First-principles data

[r2SCAN meta-GGA] Sc3SiSe2 (130) (Immm): work function φ = 3.42 eV
[r2SCAN meta-GGA] Bi2Mn3Sb (21-30) (P6_3/mmc): work function φ = 4.29 eV
[r2SCAN+rVV10] In4CaNaN4 (20-3) (P2/m): work function φ = 4.00 eV
[r2SCAN meta-GGA] Al7Ag2 (11-20) (P-31m): work function φ = 4.39 eV
[r2SCAN meta-GGA] LiCu2Sn (Pmmn), (001) surface: work function φ = 4.14 eV
[r2SCAN meta-GGA] IrNiTa (100) (Pnma), no spin: work function φ = 4.21 eV
[r2SCAN meta-GGA] Fe3Ni (Pm-3n), (100) surface: work function φ = 4.29 eV
[r2SCAN+rVV10] TaSe3 (P21/m), (10-1) surface: work function φ = 5.22 eV
[r2SCAN meta-GGA] Mn3N (P6322), (11-21) surface: work function φ = 4.07 eV
[r2SCAN meta-GGA] VH2 (101) (I4/mmm): work function φ = 4.30 eV
[DFT (PBEsol)] HgPt (201) (P4/mmm): work function φ = 4.70 eV
[DFT (PBEsol)] Mo2TiGe (100) (Fm-3m): work function φ = 3.96 eV
[r2SCAN meta-GGA] GaZn2Y (111) (Cmcm): work function φ = 4.04 eV
[r2SCAN meta-GGA] Nb3BN (0001) (R-3): work function φ = 4.26 eV
[r2SCAN meta-GGA] Mo2TiC2 (10-11) (P-3m1): work function φ = 3.85 eV
[DFT (PBEsol)] GaSc2GeO2 (114) (P-4m2): work function φ = 3.23 eV
[r2SCAN meta-GGA] Ta2Os4ZnSn (P4/mmm), (201) surface: work function φ = 4.53 eV
[r2SCAN+rVV10] Nb5Ti (11-20) (P-3m1): work function φ = 4.63 eV
[r2SCAN meta-GGA] BeNi3Si4 (11-20) (R-3m), no spin: work function φ = 4.95 eV
[DFT (PBEsol)] Sc3NaS4 (01-18) (R-3m): work function φ = 3.15 eV
[r2SCAN meta-GGA] NiHf2 (112) (I4/mcm), no spin: work function φ = 3.78 eV
[r2SCAN+rVV10] InGeTe2 (P21/c), (101) surface: work function φ = 4.51 eV
[r2SCAN meta-GGA] ZrGeSi (001) (Cmcm): work function φ = 4.25 eV
[r2SCAN meta-GGA] Ge7Se (Cmcm), (010) surface: work function φ = 5.12 eV